Relaxed structures from a DFT study of P on Si's site next to Y on Hf's site in HfSiO4 (I41/amd)

They can include metastable forms and reference structures, such as a clean host or a free molecule. Learned potentials proposed many of the starting structures, and made any amorphous part.

A periodic cell (Hf29O120PSi29Y), relaxed in DD-r2SCAN (26.9% exact exchange):
180
Lattice="9.8282 3.2761 8.9057 3.2761 -9.8282 -8.9057 -3.2761 9.8282 -8.9057" pbc="T T T"
O -0.008 1.216 -15.909
Si 0 0.011 -14.84
O 1.213 -3.245 -14.418
O 1.206 0.005 -13.771
Hf 3.274 -0.004 -13.355
Si -0.015 3.279 -13.353
O 3.284 -2.069 -12.936
O 3.257 2.067 -12.935
O -0.006 2.073 -12.286
O 0.002 4.487 -12.289
Si 3.275 -3.276 -11.869
Hf -0.001 0.008 -11.866
Si 3.273 3.275 -11.869
O 2.078 -0.004 -11.452
O 4.494 0.008 -11.463
O -2.071 6.549 -11.46
O 2.067 -3.269 -10.803
O 4.484 -3.283 -10.803
O 2.073 3.271 -10.794
O 4.499 3.275 -10.818
Si 3.261 -6.552 -10.391
Si 3.29 -0.001 -10.391
Hf -0.006 3.277 -10.385
Hf 6.551 3.276 -10.343
O 6.554 -1.209 -9.983
O 0.016 1.209 -9.965
O 6.557 1.205 -10
O 0.005 5.346 -9.973
O 3.246 -7.762 -9.328
O 3.246 -5.342 -9.327
O 3.305 -1.21 -9.327
O 3.304 1.209 -9.328
O 3.274 5.332 -9.332
Hf 3.275 -3.276 -8.905
Si 0.051 0.006 -8.887
Si 6.565 0.003 -8.918
Hf 3.267 3.268 -8.902
Si -0.001 6.552 -8.905
O 1.208 -3.267 -8.483
O 5.342 -3.286 -8.483
O 1.208 3.27 -8.479
O 5.349 3.275 -8.488
O 7.753 3.277 -8.488
O 5.269 -6.554 -7.845
O 1.282 0.002 -7.845
O 5.365 0.006 -7.845
O 7.768 0.016 -7.849
O 1.204 6.543 -7.837
O -1.206 6.561 -7.837
Hf 3.24 -6.548 -7.422
Si 6.552 -3.279 -7.418
Hf 3.311 -0.005 -7.422
Si -0.004 3.275 -7.415
Si 6.551 3.276 -7.41
Hf 3.269 6.529 -7.428
O 3.266 -4.483 -7.003
O 3.285 -2.07 -7.003
O 3.282 2.06 -7.004
O 9.831 2.086 -7.009
O 3.271 4.466 -7.009
O 6.557 -2.066 -6.357
O 6.552 2.067 -6.351
O 6.55 4.485 -6.351
O 6.545 -4.48 -6.339
O 0.003 2.072 -6.338
O -0.008 4.484 -6.349
O 0.006 8.621 -6.349
Hf 6.504 -6.553 -5.927
Si 3.275 -3.276 -5.936
Hf 0.047 0.001 -5.928
Hf 6.565 0 -5.935
Si 3.274 3.265 -5.934
Hf -0.001 6.552 -5.934
Hf 6.538 6.552 -5.935
O 4.466 -6.551 -5.518
O 2.084 -0.001 -5.518
O 4.496 -0.004 -5.516
O 8.623 0.028 -5.516
O 2.061 6.521 -5.512
O 4.48 6.524 -5.516
O 8.606 6.556 -5.516
O 2.069 -3.279 -4.868
O 4.482 -3.274 -4.868
O 8.623 -3.248 -4.857
O 2.068 3.271 -4.865
O 4.482 3.271 -4.874
O 8.621 3.281 -4.874
O 2.074 9.803 -4.858
Hf 6.547 -3.273 -4.451
Si 9.831 0.025 -4.452
Si 3.271 6.527 -4.452
Si 3.29 -0.003 -4.447
Hf 0.001 3.28 -4.449
Hf 6.551 3.276 -4.45
O 6.531 -5.344 -4.029
O 6.559 -1.209 -4.042
O 0.017 1.209 -4.03
O 6.552 1.203 -4.034
O -0.01 5.345 -4.031
O 6.55 5.349 -4.034
O 6.544 7.761 -4.042
O 9.827 -5.381 -3.428
O 3.273 -1.211 -3.384
O 9.834 -1.19 -3.387
O 3.28 1.203 -3.38
O 9.828 1.219 -3.373
O 3.275 5.333 -3.373
O 3.268 7.742 -3.388
Hf 3.275 -3.276 -2.966
Hf 9.824 -3.227 -2.983
Si 0.001 0.001 -2.963
Si 6.554 -0.006 -2.966
Hf 3.276 3.268 -2.961
Si 6.549 6.558 -2.966
Hf 3.279 9.779 -2.983
O 5.345 -3.273 -2.554
O 7.761 -3.286 -2.553
O 11.884 -3.284 -2.558
O 5.339 3.274 -2.579
O 7.763 3.278 -2.579
O 5.341 9.837 -2.553
O 1.197 3.279 -2.547
O 1.201 0.005 -1.888
O 5.339 -0.027 -1.909
O 7.767 -0.024 -1.908
O 5.335 6.576 -1.908
O 7.764 6.579 -1.909
Si 6.551 -3.28 -1.485
Hf 3.28 -0.001 -1.479
Hf 9.824 0.017 -1.475
Si 6.551 3.276 -1.512
Hf 3.278 6.535 -1.475
Si 6.551 9.831 -1.485
O 9.822 -4.482 -1.094
O 3.269 -2.07 -1.067
O 9.824 -2.068 -1.078
O 3.258 2.067 -1.059
O 9.841 2.078 -1.056
O 3.261 4.474 -1.056
O 6.552 2.025 -0.512
O 6.551 4.527 -0.512
O 6.552 -2.078 -0.416
O 6.551 8.63 -0.416
O 6.552 11.048 -0.426
Si 9.813 -3.279 -0.012
Hf 0.008 0.008 0.004
Hf 6.552 0.001 0.004
Si 3.223 3.27 0.019
Hf 6.551 6.551 0.004
O 2.067 0.006 0.427
O 4.477 -0.01 0.414
O 8.626 -0.006 0.414
O 4.476 6.558 0.414
O 8.625 6.562 0.414
O 8.61 -3.292 1.057
O 11.014 -3.282 1.06
O 4.368 3.272 1.137
O 8.735 3.28 1.137
Si 3.278 0.001 1.49
Si 9.827 0.003 1.488
Y 6.551 3.276 1.458
Hf 6.557 9.852 1.478
O 6.551 -1.28 1.922
O 6.553 1.11 1.888
O 6.549 5.442 1.888
O 6.551 7.832 1.922
O 9.822 -1.21 2.549
O 3.271 1.203 2.567
O 9.833 1.204 2.567
Si 6.552 -0.06 2.968
Si 6.55 6.612 2.968
O 5.353 3.276 3.563
O 7.749 3.276 3.563
O 7.755 -0.028 4.049
O 7.753 6.577 4.048
Hf 9.832 -0.004 4.455
P 6.551 3.276 4.49
O 9.847 2.067 4.877
O 6.552 2.105 5.478
O 8.604 3.277 6.993

A periodic cell (Hf29O120PSi29Y, charge -2), relaxed in DD-r2SCAN (26.9% exact exchange):
180
Lattice="9.8282 3.2761 8.9057 3.2761 -9.8282 -8.9057 -3.2761 9.8282 -8.9057" pbc="T T T"
O 0.003 1.215 -15.956
Si 0.006 0.046 -14.857
O 1.208 -3.272 -14.432
O 1.216 0.04 -13.789
Hf 3.278 -0.013 -13.35
Si 0.003 3.293 -13.383
O 3.267 -2.095 -12.936
O 3.293 2.054 -12.94
O 0.008 2.09 -12.299
O -0.004 4.496 -12.299
Si 3.274 -3.314 -11.864
Hf 0.007 0.025 -11.881
Si 3.287 3.268 -11.882
O 2.071 0 -11.463
O 4.478 -0.026 -11.462
O -2.081 6.567 -11.433
O 2.066 -3.279 -10.807
O 4.496 -3.301 -10.823
O 2.072 3.277 -10.827
O 4.485 3.268 -10.804
Si 3.274 -0.019 -10.386
Hf 0 3.284 -10.424
Hf 6.573 3.257 -10.391
O 6.555 -1.229 -9.962
O 0.003 1.217 -9.978
O 6.53 1.182 -9.972
O -0.022 5.338 -9.967
O 3.303 -7.772 -9.327
O 3.282 -1.207 -9.316
O 3.274 1.209 -9.34
O 3.263 5.339 -9.312
O 3.276 -5.289 -9.16
Hf 3.269 -3.388 -8.878
Si 0 -0.001 -8.918
Si 6.547 -0.016 -8.901
Hf 3.288 3.267 -8.92
Si -0.001 6.54 -8.897
O 5.355 -3.279 -8.491
O 1.197 -3.232 -8.466
O 5.341 3.242 -8.475
O 7.767 3.231 -8.458
O 1.216 3.301 -8.538
O 1.208 -0.009 -7.855
O 5.372 -6.59 -7.831
O 5.347 0 -7.829
O 7.756 -0.013 -7.834
O -1.209 6.546 -7.832
O 1.207 6.549 -7.833
Hf 3.275 -6.446 -7.532
Si 0.007 3.292 -7.483
Si 6.549 -3.283 -7.416
Hf 3.273 -0.023 -7.439
Si 6.548 3.267 -7.412
Hf 3.287 6.541 -7.417
O 3.293 -2.045 -6.972
O 3.266 2.06 -7.016
O 9.838 2.067 -6.977
O 3.287 4.474 -7.007
O 3.264 -4.462 -6.886
O 6.525 -4.494 -6.357
O 6.537 -2.068 -6.359
O 0.025 2.078 -6.445
O 0.023 4.498 -6.409
O 6.556 2.063 -6.337
O 6.534 4.475 -6.346
O 0.001 8.611 -6.345
Hf 6.542 -6.559 -5.944
Si 3.274 -3.226 -5.888
Hf 6.551 -0.008 -5.931
Si 3.284 3.262 -5.947
Hf 0 6.558 -5.933
Hf 6.566 6.568 -5.931
O 4.5 -6.546 -5.516
O 2.087 -0.022 -5.54
O 4.497 0.018 -5.511
O 8.626 0.01 -5.525
O 2.067 6.539 -5.517
O 4.48 6.54 -5.513
O 8.603 6.561 -5.499
O 8.579 -3.293 -4.965
O 2.075 3.286 -4.884
O 4.487 3.251 -4.873
O 8.625 3.322 -4.883
O 2.064 9.777 -4.873
O 2.059 -3.213 -4.829
O 4.485 -3.24 -4.83
Hf -0.009 3.292 -4.577
Si 3.279 -0.01 -4.459
Hf 6.563 3.281 -4.46
Hf 6.559 -3.284 -4.441
Si 9.831 0.052 -4.45
Si 3.275 6.532 -4.449
O 0.004 1.201 -4.243
O 0.004 5.324 -4.054
O 6.555 -5.357 -4.044
O 6.556 -1.203 -4.038
O 6.572 1.21 -4.027
O 6.534 5.353 -4.036
O 6.537 7.79 -4.024
O 9.882 -5.467 -3.364
O 3.31 -1.209 -3.382
O 9.835 -1.106 -3.357
O 3.254 1.195 -3.388
O 9.829 1.285 -3.422
O 3.272 5.317 -3.39
O 3.276 7.733 -3.378
Hf 3.261 -3.268 -2.957
Y 9.842 -3.282 -2.962
Si 6.565 -0.002 -2.964
Hf 3.299 3.256 -2.972
Si 6.539 6.57 -2.978
Hf 3.268 9.797 -2.96
Si 0.017 0.195 -2.907
O 12.054 -3.403 -2.582
O 7.667 -3.287 -2.573
O 5.354 3.253 -2.561
O 7.764 3.283 -2.561
O 5.285 -3.289 -2.518
O 1.261 3.126 -2.523
O 5.333 9.839 -2.535
P 0.07 2.28 -1.955
O 1.254 -0.181 -1.869
O 5.353 -0.006 -1.902
O 7.764 0.004 -1.889
O 5.334 6.543 -1.903
O 7.752 6.55 -1.919
Si 6.509 -3.284 -1.479
Hf 3.276 -0.029 -1.478
Hf 9.845 -0.011 -1.474
Si 6.56 3.263 -1.491
Hf 3.257 6.529 -1.473
Si 6.539 9.821 -1.471
O 3.285 -2.081 -1.052
O 3.299 2.041 -1.064
O 9.823 2.077 -1.085
O 3.295 4.458 -1.079
O 9.849 -4.543 -0.971
O 9.825 -2.032 -0.97
O 6.537 -2.077 -0.408
O 6.554 2.058 -0.422
O 6.553 4.474 -0.436
O 6.54 8.598 -0.429
O 6.546 10.986 -0.358
Si 9.835 -3.286 0.024
Hf 6.56 -0.012 0.002
Si 3.281 3.257 -0.005
Hf 6.545 6.538 -0.02
Hf 6.554 13.024 0.039
O 2.077 -0.016 0.438
O 4.493 -0.022 0.424
O 8.607 0.026 0.442
O 4.484 6.533 0.423
O 8.618 6.568 0.377
O 8.614 3.269 1.045
O 8.612 -3.281 1.087
O 11.019 -3.301 1.113
O 4.496 3.272 1.056
Si 3.289 -0.008 1.493
Si 9.822 0.005 1.5
Hf 6.552 3.263 1.483
Hf 6.548 9.807 1.499
O 6.561 -1.224 1.905
O 6.533 1.187 1.903
O 6.561 5.331 1.864
O 6.542 7.75 1.865
O 9.829 -1.198 2.566
O 3.305 1.194 2.56
O 9.816 1.207 2.581
Si 6.542 6.54 2.933
Si 6.552 -0.019 2.973
Hf 9.83 3.267 2.961
O 7.743 3.222 3.35
O 5.342 3.261 3.379
O 7.802 6.568 3.919
O 7.757 -0.012 4.042
Si 6.556 3.204 4.445
Hf 9.82 0.086 4.489
O 9.826 2.157 4.91
O 6.517 1.98 5.489
O 8.61 3.123 7.046

A periodic cell (Hf29O120PSi29Y), relaxed in r2SCAN:
180
Lattice="9.8719 3.2906 8.956 3.2906 -9.8719 -8.956 -3.2906 9.8719 -8.956" pbc="T T T"
O -0.009 1.224 -16.001
Si 0 0.011 -14.924
O 1.221 -3.259 -14.501
O 1.214 0.005 -13.846
Hf 3.288 -0.004 -13.43
Si -0.015 3.294 -13.428
O 3.298 -2.076 -13.011
O 3.271 2.074 -13.01
O -0.005 2.08 -12.354
O 0.002 4.509 -12.357
Si 3.29 -3.291 -11.936
Hf -0.001 0.008 -11.933
Si 3.288 3.29 -11.936
O 2.085 -0.004 -11.519
O 4.516 0.008 -11.531
O -2.078 6.577 -11.526
O 2.074 -3.283 -10.862
O 4.506 -3.298 -10.862
O 2.08 3.286 -10.853
O 4.52 3.29 -10.877
Si 3.275 -6.581 -10.45
Si 3.305 -0.001 -10.45
Hf -0.006 3.292 -10.443
Hf 6.58 3.291 -10.402
O 6.586 1.213 -10.058
O 6.583 -1.216 -10.042
O 0.016 1.217 -10.023
O 0.005 5.367 -10.031
O 3.261 -7.798 -9.379
O 3.259 -5.364 -9.378
O 3.32 -1.218 -9.378
O 3.319 1.217 -9.379
O 3.288 5.354 -9.383
Hf 3.29 -3.291 -8.955
Si 6.595 0.003 -8.969
Hf 3.281 3.283 -8.952
Si -0.001 6.581 -8.955
Si 0.052 0.006 -8.937
O 1.216 -3.281 -8.533
O 5.364 -3.301 -8.533
O 1.215 3.284 -8.529
O 5.371 3.29 -8.538
O 7.79 3.291 -8.538
O 5.289 -6.583 -7.888
O 1.291 0.002 -7.888
O 5.387 0.005 -7.888
O 7.805 0.016 -7.891
O -1.213 6.59 -7.879
O 1.212 6.572 -7.879
Hf 3.253 -6.577 -7.464
Si 6.581 -3.294 -7.46
Hf 3.326 -0.005 -7.464
Si -0.004 3.289 -7.457
Si 6.58 3.291 -7.452
Hf 3.284 6.557 -7.47
O 9.875 2.093 -7.051
O 3.286 4.488 -7.051
O 3.28 -4.505 -7.045
O 3.3 -2.077 -7.045
O 3.297 2.067 -7.045
O 6.575 -4.502 -6.372
O 6.586 -2.073 -6.391
O 0.004 2.08 -6.372
O 6.581 2.074 -6.385
O -0.008 4.506 -6.383
O 6.58 4.507 -6.385
O 0.006 8.657 -6.383
Hf 6.531 -6.582 -5.961
Si 3.29 -3.291 -5.97
Hf 0.048 0.001 -5.96
Hf 6.594 0 -5.969
Si 3.289 3.28 -5.968
Hf -0.001 6.581 -5.968
Hf 6.567 6.581 -5.968
O 4.488 -6.58 -5.552
O 2.092 -0.001 -5.552
O 4.518 -0.004 -5.549
O 8.659 0.029 -5.549
O 2.068 6.549 -5.545
O 4.502 6.552 -5.548
O 8.643 6.585 -5.549
O 2.076 -3.293 -4.894
O 4.504 -3.288 -4.894
O 8.66 -3.263 -4.883
O 2.075 3.286 -4.89
O 4.504 3.286 -4.899
O 8.657 3.295 -4.899
O 2.081 9.846 -4.884
Hf 6.576 -3.287 -4.476
Si 3.304 -0.003 -4.472
Si 9.875 0.025 -4.477
Hf 0.001 3.294 -4.474
Hf 6.58 3.291 -4.475
Si 3.286 6.556 -4.477
O 6.56 -5.365 -4.053
O 6.588 -1.216 -4.067
O 0.018 1.217 -4.054
O 6.581 1.211 -4.058
O -0.01 5.366 -4.055
O 6.579 5.37 -4.059
O 6.573 7.797 -4.067
O 9.871 -5.402 -3.444
O 3.287 -1.219 -3.401
O 9.878 -1.197 -3.405
O 3.294 1.21 -3.398
O 9.871 1.227 -3.39
O 3.289 5.354 -3.39
O 3.283 7.778 -3.405
Hf 3.29 -3.291 -2.983
Hf 9.867 -3.241 -3
Si 0.001 0.001 -2.98
Si 6.583 -0.006 -2.983
Hf 3.29 3.283 -2.977
Si 6.578 6.587 -2.983
Hf 3.293 9.822 -3
O 5.367 -3.287 -2.57
O 7.798 -3.3 -2.57
O 11.935 -3.299 -2.575
O 1.204 3.294 -2.563
O 5.361 3.289 -2.595
O 7.8 3.292 -2.595
O 5.363 9.881 -2.57
O 1.209 0.005 -1.897
O 5.36 -0.027 -1.918
O 7.804 -0.024 -1.917
O 5.357 6.605 -1.917
O 7.8 6.608 -1.918
Si 6.58 -3.294 -1.493
Hf 3.295 -0.001 -1.487
Hf 9.868 0.017 -1.483
Si 6.58 3.291 -1.52
Hf 3.293 6.564 -1.483
Si 6.58 9.875 -1.494
O 9.865 -4.504 -1.102
O 3.284 -2.077 -1.075
O 9.868 -2.074 -1.086
O 3.273 2.074 -1.067
O 9.885 2.085 -1.064
O 3.276 4.496 -1.064
O 6.581 2.032 -0.513
O 6.58 4.549 -0.513
O 6.581 -2.084 -0.416
O 6.58 8.666 -0.417
O 6.582 11.099 -0.427
Si 9.856 -3.293 -0.013
Hf 0.007 0.008 0.004
Hf 6.581 0.002 0.004
Si 3.237 3.284 0.019
Hf 6.58 6.579 0.004
O 2.074 0.007 0.427
O 4.499 -0.01 0.415
O 8.662 -0.006 0.414
O 4.498 6.587 0.414
O 8.661 6.591 0.415
O 8.646 -3.307 1.065
O 11.065 -3.296 1.068
O 4.388 3.286 1.145
O 8.773 3.295 1.145
Si 3.293 0.001 1.499
Si 9.87 0.003 1.497
Y 6.58 3.29 1.467
Hf 6.587 9.896 1.485
O 6.58 -1.289 1.932
O 6.582 1.115 1.897
O 6.578 5.466 1.897
O 6.58 7.87 1.932
O 9.865 -1.218 2.565
O 3.285 1.211 2.584
O 9.877 1.211 2.584
Si 6.581 -0.061 2.985
Si 6.579 6.642 2.984
O 5.374 3.291 3.579
O 7.786 3.29 3.578
O 7.792 -0.028 4.073
O 7.789 6.606 4.072
Hf 9.876 -0.004 4.48
P 6.58 3.29 4.515
O 9.892 2.074 4.903
O 6.581 2.111 5.512
O 8.64 3.291 7.035

A periodic cell (Hf29O120PSi29Y, charge -2), relaxed in r2SCAN:
180
Lattice="9.8719 3.2906 8.956 3.2906 -9.8719 -8.956 -3.2906 9.8719 -8.956" pbc="T T T"
O 0.003 1.223 -16.049
Si 0.006 0.047 -14.941
O 1.215 -3.287 -14.515
O 1.223 0.041 -13.865
Si 0.003 3.308 -13.458
Hf 3.292 -0.013 -13.425
O 3.281 -2.102 -13.01
O 3.308 2.061 -13.015
O 0.008 2.097 -12.366
O -0.004 4.519 -12.367
Si 3.288 -3.329 -11.931
Hf 0.007 0.025 -11.948
Si 3.302 3.283 -11.949
O 2.233 -6.699 -11.552
O 2.078 0.001 -11.53
O 4.499 -0.026 -11.529
O -2.088 6.597 -11.5
O 2.073 -3.295 -10.865
O 4.518 -3.318 -10.881
O 2.079 3.293 -10.886
O 4.507 3.283 -10.863
Hf 0 3.298 -10.482
Si 3.289 -0.019 -10.444
Hf 6.602 3.272 -10.449
O 6.584 -1.236 -10.02
O 0.003 1.224 -10.036
O 6.558 1.19 -10.03
O -0.023 5.36 -10.026
O 3.316 -7.809 -9.376
O 3.297 -1.213 -9.366
O 3.288 1.218 -9.392
O 3.278 5.361 -9.363
O 3.29 -5.314 -9.212
Si 0 -0.002 -8.969
Si 6.576 -0.016 -8.951
Hf 3.303 3.281 -8.97
Hf 3.284 -3.405 -8.927
Si -0.001 6.569 -8.947
O 1.223 3.316 -8.587
O 5.377 -3.294 -8.541
O 1.205 -3.247 -8.515
O 7.803 3.246 -8.508
O 5.362 3.257 -8.525
O 5.393 -6.618 -7.875
O 1.215 -0.01 -7.898
O 5.368 0.001 -7.871
O 7.793 -0.012 -7.877
O -1.217 6.575 -7.874
O 1.215 6.578 -7.876
Hf 3.29 -6.473 -7.574
Si 6.578 -3.297 -7.458
Hf 3.288 -0.023 -7.482
Si 0.007 3.306 -7.525
Si 6.577 3.281 -7.454
Hf 3.302 6.57 -7.459
O 3.28 2.067 -7.058
O 3.308 -2.052 -7.013
O 9.882 2.074 -7.018
O 3.301 4.496 -7.048
O 3.279 -4.484 -6.927
O 0.025 2.085 -6.48
O 6.554 -4.516 -6.392
O 6.566 -2.075 -6.393
O 6.586 2.07 -6.371
O 0.023 4.52 -6.443
O 6.563 4.497 -6.38
O 0.001 8.647 -6.379
Hf 6.571 -6.588 -5.978
Hf 6.58 -0.008 -5.965
Si 3.298 3.276 -5.981
Hf 0 6.587 -5.966
Hf 6.596 6.597 -5.964
Si 3.289 -3.239 -5.921
O 2.094 -0.022 -5.573
O 8.662 0.01 -5.559
O 4.522 -6.575 -5.549
O 4.52 0.018 -5.544
O 2.074 6.568 -5.55
O 4.502 6.569 -5.546
O 8.639 6.59 -5.532
O 8.615 -3.307 -4.99
O 4.507 -3.255 -4.856
O 2.066 -3.228 -4.855
O 2.082 3.299 -4.91
O 4.509 3.265 -4.899
O 8.661 3.337 -4.909
O 2.07 9.82 -4.899
Hf -0.009 3.307 -4.604
Hf 6.588 -3.299 -4.466
Si 3.294 -0.01 -4.484
Si 9.875 0.053 -4.475
Hf 6.593 3.296 -4.485
Si 3.29 6.561 -4.475
O 0.003 1.206 -4.27
O 6.584 -5.378 -4.069
O 6.586 -1.211 -4.062
O 6.602 1.217 -4.052
O 0.004 5.345 -4.079
O 6.563 5.374 -4.06
O 6.566 7.827 -4.049
O 9.927 -5.49 -3.381
O 3.324 -1.216 -3.4
O 9.879 -1.112 -3.375
O 3.268 1.202 -3.405
O 9.873 1.293 -3.44
O 3.287 5.339 -3.408
O 3.29 7.769 -3.395
Hf 3.275 -3.282 -2.973
Y 9.886 -3.297 -2.979
Si 6.594 -0.002 -2.981
Hf 3.314 3.271 -2.989
Si 6.568 6.599 -2.995
Hf 3.282 9.84 -2.977
Si 0.017 0.195 -2.924
O 7.702 -3.302 -2.589
O 5.377 3.267 -2.577
O 7.801 3.298 -2.577
O 5.354 9.883 -2.551
O 5.306 -3.303 -2.534
O 1.271 3.15 -2.536
P 0.071 2.291 -1.967
O 1.262 -0.183 -1.879
O 5.375 -0.007 -1.911
O 7.801 0.004 -1.898
O 5.356 6.572 -1.912
O 7.789 6.578 -1.927
Si 6.537 -3.299 -1.487
Hf 3.29 -0.029 -1.486
Hf 9.889 -0.011 -1.483
Si 6.59 3.277 -1.499
Hf 3.271 6.558 -1.482
Si 6.568 9.865 -1.48
O 3.3 -2.088 -1.059
O 3.314 2.048 -1.071
O 9.867 2.083 -1.093
O 3.311 4.481 -1.087
O 9.893 -4.565 -0.979
O 9.869 -2.039 -0.977
O 6.567 -2.084 -0.409
O 6.583 2.065 -0.422
O 6.582 4.496 -0.437
O 6.569 8.634 -0.429
O 6.575 11.037 -0.358
Si 9.878 -3.301 0.024
Hf 6.589 -0.012 0.002
Si 3.296 3.272 -0.005
Hf 6.574 6.567 -0.02
Hf 6.583 13.082 0.041
O 2.084 -0.016 0.439
O 4.515 -0.022 0.425
O 8.643 0.025 0.443
O 4.506 6.562 0.423
O 8.654 6.597 0.378
O 8.648 -3.295 1.095
O 11.071 -3.315 1.12
O 4.518 3.286 1.065
O 8.651 3.283 1.052
Si 3.304 -0.008 1.502
Si 9.866 0.004 1.509
Hf 6.581 3.277 1.491
Hf 6.577 9.85 1.507
O 6.59 -1.232 1.914
O 6.562 1.195 1.912
O 6.59 5.352 1.873
O 6.572 7.787 1.874
O 9.873 -1.207 2.581
O 3.319 1.202 2.576
O 9.86 1.213 2.598
Si 6.57 6.569 2.95
Si 6.581 -0.02 2.99
Hf 9.874 3.281 2.976
O 7.78 3.237 3.367
O 5.364 3.276 3.397
O 7.839 6.596 3.944
O 7.794 -0.013 4.066
Hf 9.864 0.087 4.514
Si 6.585 3.218 4.47
O 9.869 2.163 4.935
O 6.547 1.985 5.522
O 8.646 3.135 7.086

A periodic cell (Hf29O120PSi29Y, charge +1, net moment 1 μB), relaxed in HSEsol:
180
Lattice="9.8199 3.2733 8.8908 3.2733 -9.8199 -8.8908 -3.2733 9.8199 -8.8908" pbc="T T T"
O -0.004 1.22 -15.895
Si 0.004 0.015 -14.822
O 1.206 -3.254 -14.391
O 1.209 0.01 -13.744
Hf 3.275 -0.003 -13.335
Si -0.015 3.282 -13.335
O 3.285 -2.065 -12.922
O 3.255 2.065 -12.926
O -0.002 2.074 -12.264
O -0.005 4.485 -12.261
Si 3.284 -3.272 -11.851
Hf 0.026 0.02 -11.858
Si 3.268 3.271 -11.852
O 4.497 0.005 -11.456
O 2.084 -0.003 -11.443
O -2.07 6.544 -11.449
O 2.072 -3.266 -10.779
O 4.486 -3.279 -10.775
O 2.069 3.265 -10.771
O 4.493 3.274 -10.796
Si 3.257 -6.541 -10.373
Si 3.296 -0.005 -10.375
Hf -0.004 3.277 -10.369
Hf 6.541 3.277 -10.328
O 6.555 -1.209 -9.976
O 0.015 1.212 -9.959
O 6.551 1.207 -9.993
O 0.001 5.339 -9.96
O 3.247 -7.751 -9.306
O 3.249 -5.333 -9.303
O 3.303 -1.214 -9.306
O 3.306 1.203 -9.307
O 3.266 5.316 -9.302
Hf 3.273 -9.809 -8.891
Hf 3.286 -3.273 -8.882
Si 0.052 0.013 -8.873
Si 6.562 0.004 -8.908
Hf 3.26 3.253 -8.889
Si -0.002 6.546 -8.887
O 1.208 -3.258 -8.48
O 5.345 -3.278 -8.471
O 1.203 3.262 -8.473
O 5.339 3.277 -8.487
O 7.746 3.28 -8.487
O 5.285 -6.544 -7.82
O 1.278 0.008 -7.824
O 5.362 0.003 -7.826
O 7.763 0.016 -7.83
O 1.209 6.544 -7.819
O -1.206 6.553 -7.812
Hf 3.243 -6.54 -7.414
Si 6.554 -3.274 -7.4
Hf 3.309 -0.009 -7.412
Si -0.008 3.271 -7.404
Si 6.542 3.278 -7.409
Hf 3.267 6.496 -7.403
O 3.268 -4.478 -6.998
O 3.283 -2.068 -6.999
O 3.281 2.049 -7
O 9.83 2.087 -7.008
O 3.262 4.453 -7.003
O 6.556 -4.481 -6.324
O 6.554 -2.063 -6.327
O -0.008 2.069 -6.322
O 6.545 2.07 -6.345
O -0.007 4.481 -6.333
O 6.542 4.487 -6.344
O -0.001 8.612 -6.332
Hf 6.498 -6.551 -5.919
Si 3.275 -3.272 -5.924
Hf 0.055 0.003 -5.916
Hf 6.559 0.004 -5.94
Si 3.266 3.252 -5.924
Hf -0.004 6.545 -5.922
Hf 6.536 6.555 -5.93
O 4.465 -6.54 -5.519
O 2.086 0.001 -5.519
O 4.5 -0.017 -5.509
O 8.607 0.046 -5.513
O 2.06 6.514 -5.512
O 4.476 6.516 -5.517
O 8.599 6.553 -5.519
O 2.067 -3.275 -4.854
O 4.482 -3.267 -4.851
O 4.475 3.271 -4.862
O 8.614 3.278 -4.87
O 2.072 9.807 -4.855
O 8.613 -3.236 -4.839
O 2.061 3.261 -4.849
Hf 6.543 3.29 -4.481
Hf 6.541 -3.275 -4.44
Si 3.287 -0.006 -4.441
Si 9.811 0.036 -4.441
Hf -0.002 3.279 -4.443
Si 3.27 6.522 -4.444
O 6.523 -5.338 -4.031
O 6.585 -1.197 -4.007
O 0.013 1.213 -4.031
O 6.506 1.227 -4.041
O -0.005 5.341 -4.03
O 6.542 5.346 -4.041
O 6.537 7.758 -4.039
O 9.818 -5.367 -3.413
O 3.262 -1.212 -3.37
O 3.282 1.201 -3.369
O 9.824 1.23 -3.356
O 3.271 5.328 -3.36
O 3.273 7.739 -3.378
O 9.772 -1.166 -3.35
Hf 3.268 -3.274 -2.959
Hf 9.813 -3.221 -2.974
Si 6.483 0.031 -2.973
Hf 3.261 3.266 -2.96
Si 6.543 6.552 -2.964
Hf 3.279 9.774 -2.98
O 5.337 -3.276 -2.554
O 7.754 -3.298 -2.556
O 11.869 -3.268 -2.557
O 1.195 3.278 -2.551
O 5.333 3.28 -2.59
O 7.775 3.307 -2.61
O 5.336 9.832 -2.562
O 5.311 -0.052 -1.882
O 1.191 0.007 -1.881
O 7.712 0.123 -1.871
O 7.751 6.548 -1.892
O 5.336 6.552 -1.891
Si 6.564 3.317 -1.571
Si 6.545 -3.305 -1.488
Hf 3.25 -0.006 -1.477
Hf 9.861 0.033 -1.463
Hf 3.277 6.53 -1.471
Si 6.544 9.826 -1.486
O 9.813 -4.468 -1.102
O 3.263 -2.068 -1.069
O 9.796 -2.05 -1.081
O 3.263 2.062 -1.07
O 9.837 2.082 -1.063
O 3.267 4.47 -1.061
O 6.677 1.94 -0.654
O 6.534 4.463 -0.472
O 6.566 -2.092 -0.419
O 6.544 8.62 -0.413
O 6.544 11.039 -0.419
Si 9.802 -3.268 -0.013
Hf 6.521 -0.092 0.042
Si 3.234 3.263 0.015
Hf 6.545 6.562 0.006
O 2.06 0.009 0.414
O 4.47 -0.01 0.413
O 8.613 -0.014 0.399
O 4.48 6.554 0.41
O 8.61 6.553 0.408
O 8.599 -3.287 1.063
O 11.006 -3.267 1.061
O 4.402 3.233 1.119
O 8.718 3.272 1.135
Si 3.264 0.001 1.49
Si 9.814 0.005 1.482
Y 6.566 3.298 1.51
Hf 6.552 9.852 1.474
O 6.536 1.113 1.843
O 6.541 -1.278 1.907
O 6.547 5.443 1.886
O 6.538 7.828 1.902
O 9.812 -1.205 2.55
O 3.265 1.204 2.568
O 9.822 1.208 2.562
Si 6.545 -0.047 2.956
Si 6.541 6.62 2.967
O 5.351 3.279 3.55
O 7.745 3.276 3.556
O 7.75 -0.01 4.033
O 7.741 6.595 4.053
Hf 9.826 0.001 4.444
P 6.545 3.278 4.491
O 9.84 2.068 4.857
O 6.543 2.105 5.479
Si 9.812 3.276 5.929
O 8.589 3.276 6.985
